Simulation summary

Stillinger-Weber (force field) gives a sheet of Mo4S6TeSe (+1.5% biaxial strain in its plane) an energy relative to the unstrained cell of 4.879 meV/atom and a mean in-plane stress, positive in tension of 1.690 N/m.
PBE predicts that perovskite barium stannate has a lattice constant a of 4.174 Å, a density of 6.940 g/cm³, a mean distance to the nearest neighbour of 2.260 Å, a shortest distance from Sn to its first shell of neighbours of 2.087 Å and a longest distance from Sn to its first shell of neighbours of 2.087 Å. Measurements on it find a = 4.115 Å (cubic perovskite) and a density of 7.23 g/cm³ (cubic, calculated from lattice constant).
vdW-DF-cx gives Pb₂ZrGeO₆ (space group Amm2, orthorhombic) (Amm2 order with 50% unlike pairs) an electron effective mass of 0.40 m_e.
PBEsol predicts that LaNiAl₃ (space group I4mm, tetragonal) has a density of states within about 0.2 eV of the Fermi level of 0.560 states/eV per atom.
PBEsol gives Cr₂O₃S₃ (space group Cmmm, orthorhombic) a density of 3.206 g/cm³, a mean distance to the nearest neighbour of 1.947 Å, a lattice constant a of 8.393 Å, a lattice constant b of 8.814 Å, a lattice constant c of 3.475 Å and a mean distance from the Cr site to its 3 nearest neighbours of 1.731 Å.
LDA gives LaNdH₆ (space group R3̄m, rhombohedral) (-3% uniaxial strain along [11-20]) a largest spin moment on one atom of 3.135 μB.
MACE-MPA-0 (machine-learned potential) gives Ba₂SrZr₃O₉ (space group P4/mmm, tetragonal) a volume of 15.2 Å³/atom.
PBE predicts that iron(III) tantalate (FeTaO₄) (space group F222, orthorhombic) has a volume of 12.6 Å³/atom.